Calculated properties

The V_Hf defect in monoclinic HfO2 was studied in r2SCAN, where its metastable transition level above valence band (-2/-3) equals 1.29 eV.
Within PBE0, the Hf_Zr–O_i center in baddeleyite (ZrO2) is found to have a metastable transition level above valence band (+2/+1) of 1.40 eV and a metastable transition level above valence band (+1/0) of 1.34 eV.